Calculated properties

Within HSE06, F-43m InP(110) on P-4m2 AlInAs2(100) [zincblende (110)] (remark: not checked against measurements) is found to have a valence band offset ΔEv (positive if lower in AlInAs2) of -0.28 eV and a conduction band offset ΔEc (positive if lower in AlInAs2) of -0.31 eV.
Within r2SCAN+rVV10 with HSE06 band edges, the gallium arsenide (110)/InGaAs2(112) [zincblende (110)] interface, coincidence cell 2 (remark: not checked against measurements) is found to have a valence band offset ΔEv (positive if lower in InGaAs2) of -0.10 eV and a conduction band offset ΔEc (positive if lower in InGaAs2) of 0.64 eV.
Within HSE06, the zinc silicon arsenide (110)/magnesium silicon arsenide (110) interface (remark: this method missed its lab check) is found to have a valence band offset ΔEv (positive if lower in MgSiAs2) of 0.38 eV and a conduction band offset ΔEc (positive if lower in MgSiAs2) of 0.32 eV.
the beryllium telluride (100)/InGaP2(001) [zincblende (100)] interface, coincidence cell 4 was studied in r2SCAN+rVV10 with HSE06 band edges (remark: not checked against measurements), where its valence band offset ΔEv (positive if lower in InGaP2) equals 0.45 eV and its conduction band offset ΔEc (positive if lower in InGaP2) equals 1.05 eV.
R-3c Ga2O3(0001) on Fm-3m GeTe(111) was studied in r2SCAN+rVV10 with HSE06 band edges, where its valence band offset ΔEv (positive if lower in GeTe) equals -4.02 eV and its conduction band offset ΔEc (positive if lower in GeTe) equals 0.33 eV.
the silver thioarsenate (010)/zirconium disulfide (0001) interface was studied in r2SCAN+rVV10 with HSE06 band edges, where its valence band offset ΔEv (positive if lower in ZrS2) equals 0.89 eV and its conduction band offset ΔEc (positive if lower in ZrS2) equals 0.81 eV.
Within r2SCAN+rVV10 with HSE06 band edges, the lanthanum gallate (100)/strontium hafnate (001) interface is found to have a valence band offset ΔEv (positive if lower in SrHfO3) of 0.07 eV and a conduction band offset ΔEc (positive if lower in SrHfO3) of -0.17 eV.
the La3TaO7(110)/silica(100) [P41212] interface was studied in r2SCAN+rVV10 with HSE06 band edges, where its valence band offset ΔEv (positive if lower in SiO2) equals 1.97 eV and its conduction band offset ΔEc (positive if lower in SiO2) equals -0.65 eV.
the strontium disulfide (001)/Ca4As2O(001) interface was studied in r2SCAN+rVV10 with HSE06 band edges, where its valence band offset ΔEv (positive if lower in Ca4As2O) equals -1.04 eV and its conduction band offset ΔEc (positive if lower in Ca4As2O) equals -0.53 eV.
Pnma BaBr2(001) on P-3m1 Ge2Sb2Te5(0001) was studied in r2SCAN+rVV10 with HSE06 band edges, where its valence band offset ΔEv (positive if lower in Ge2Sb2Te5) equals -1.82 eV and its conduction band offset ΔEc (positive if lower in Ge2Sb2Te5) equals 3.04 eV.
the silver gallium sulfide (101)/silver aluminum sulfide (101) interface was studied in r2SCAN+rVV10 with dielectric-dependent hybrid r2SCAN band edges (remark: not checked against measurements), where its valence band offset ΔEv (positive if lower in AgAlS2) equals 0.43 eV and its conduction band offset ΔEc (positive if lower in AgAlS2) equals -0.72 eV.
Within r2SCAN+rVV10 with HSE06 band edges, the GeAsSe(001)/HgCdTe2(100) [zincblende (110)] interface is found to have a valence band offset ΔEv (positive if lower in HgCdTe2) of -0.86 eV and a conduction band offset ΔEc (positive if lower in HgCdTe2) of 0.98 eV.
Within r2SCAN+rVV10 with HSE06 band edges, the cubic cadmium selenide (110)/cubic gallium nitride (110) interface is found to have a valence band offset ΔEv (positive if lower in GaN) of 0.49 eV and a conduction band offset ΔEc (positive if lower in GaN) of -1.12 eV.
I4/mmm Bi2O2Se(101) on P4mm PbTiO3(100) was studied in r2SCAN+rVV10 with HSE06 band edges, where its valence band offset ΔEv (positive if lower in PbTiO3) equals 0.79 eV.
the monoclinic zirconia(11-1)/tristrontium silicate (101) interface was studied in r2SCAN+rVV10 with HSE06 band edges, where its valence band offset ΔEv (positive if lower in Sr3SiO5) equals -0.27 eV and its conduction band offset ΔEc (positive if lower in Sr3SiO5) equals -0.68 eV.
the InGaAs2(100) [zincblende (110)]/TiPtSn(100) interface was studied in r2SCAN+rVV10 with HSE06 band edges, where its valence band offset ΔEv (positive if lower in TiPtSn) equals 0.19 eV and its conduction band offset ΔEc (positive if lower in TiPtSn) equals -0.46 eV.
the magnesium germanide (111)/magnesium titanate (0001) interface was studied in r2SCAN+rVV10 with HSE06 band edges, where its valence band offset ΔEv (positive if lower in MgTiO3) equals 4.67 eV and its conduction band offset ΔEc (positive if lower in MgTiO3) equals -0.17 eV.
the NbRuSb(110)/cubic gallium nitride (110) interface was studied in r2SCAN+rVV10 with HSE06 band edges, where its valence band offset ΔEv (positive if lower in GaN) equals 1.50 eV and its conduction band offset ΔEc (positive if lower in GaN) equals -0.51 eV.
the lead selenide (110)/indium arsenide (110) interface was studied in r2SCAN+rVV10 with HSE06 band edges, where its valence band offset ΔEv (positive if lower in InAs) equals 0.10 eV.
R-3c Al2O3(0001) on R-3m Tl2O(0001) was studied in r2SCAN+rVV10 with HSE06 band edges, where its valence band offset ΔEv (positive if lower in Tl2O) equals -2.20 eV and its conduction band offset ΔEc (positive if lower in Tl2O) equals 5.03 eV.
Within r2SCAN+rVV10 with HSE06 band edges, P-1 HfZrO4(001) [baddeleyite (001)] on Pnma SrCO3(101) is found to have a valence band offset ΔEv (positive if lower in SrCO3) of 0.74 eV and a conduction band offset ΔEc (positive if lower in SrCO3) of -0.29 eV.
the tetracalcium trialuminate (100)/KGa3(112) interface was studied in r2SCAN+rVV10 with HSE06 band edges, where its valence band offset ΔEv (positive if lower in KGa3) equals -4.51 eV and its conduction band offset ΔEc (positive if lower in KGa3) equals 0.57 eV.
the indium arsenide (110)/CdZnTe2(100) [zincblende (110)] interface, coincidence cell 3 was studied in r2SCAN+rVV10 with dielectric-dependent hybrid r2SCAN band edges (remark: this method missed its lab check), where its valence band offset ΔEv (positive if lower in CdZnTe2) equals 0.26 eV and its conduction band offset ΔEc (positive if lower in CdZnTe2) equals -1.26 eV.
Within r2SCAN+rVV10 with HSE06 band edges, F-43m InP(110) on R-3 BaSnF6(01-12) is found to have a valence band offset ΔEv (positive if lower in BaSnF6) of 4.94 eV and a conduction band offset ΔEc (positive if lower in BaSnF6) of -1.42 eV.
Within r2SCAN+rVV10 with HSE06 band edges, the vanadium pentoxide (001)/calcium sulfate (100) interface is found to have a valence band offset ΔEv (positive if lower in CaSO4) of -1.45 eV and a conduction band offset ΔEc (positive if lower in CaSO4) of -6.84 eV.
Within r2SCAN+rVV10 with dielectric-dependent hybrid r2SCAN band edges, the cadmium tin phosphide (100)/cadmium germanium arsenide (100) interface, coincidence cell 3 (remark: not checked against measurements) is found to have a valence band offset ΔEv (positive if lower in CdGeAs2) of -0.44 eV and a conduction band offset ΔEc (positive if lower in CdGeAs2) of 0.40 eV.
the cadmium oxide (100)/InGaO3(10-12) interface was studied in r2SCAN+rVV10 with HSE06 band edges, where its valence band offset ΔEv (positive if lower in InGaO3) equals 0.76 eV and its conduction band offset ΔEc (positive if lower in InGaO3) equals -1.66 eV.
Ia-3 La2O3(110) on Cmce P(010) was studied in r2SCAN+rVV10 with HSE06 band edges, where its valence band offset ΔEv (positive if lower in P) equals -1.28 eV and its conduction band offset ΔEc (positive if lower in P) equals 3.24 eV.
the LiTa3O8(110)/lithium selenide (110) interface was studied in r2SCAN+rVV10 with HSE06 band edges, where its valence band offset ΔEv (positive if lower in Li2Se) equals -2.71 eV and its conduction band offset ΔEc (positive if lower in Li2Se) equals -1.49 eV.
Within r2SCAN+rVV10 with HSE06 band edges, P63mc CdSe(10-10) on P-3m1 Mg3Sb2(10-11) is found to have a valence band offset ΔEv (positive if lower in Mg3Sb2) of -1.26 eV and a conduction band offset ΔEc (positive if lower in Mg3Sb2) of -0.32 eV.
Within r2SCAN+rVV10 with HSE06 band edges, the BaPdS2(110)/cubic hafnium oxide (111) interface is found to have a valence band offset ΔEv (positive if lower in HfO2) of 2.63 eV and a conduction band offset ΔEc (positive if lower in HfO2) of -1.60 eV.
Within r2SCAN+rVV10 with dielectric-dependent hybrid r2SCAN band edges, the aluminum arsenide (110)/AlGaAs2(112) [zincblende (110)] interface, coincidence cell 4 (remark: this method missed its lab check) is found to have a valence band offset ΔEv (positive if lower in AlGaAs2) of -0.33 eV and a conduction band offset ΔEc (positive if lower in AlGaAs2) of 0.06 eV.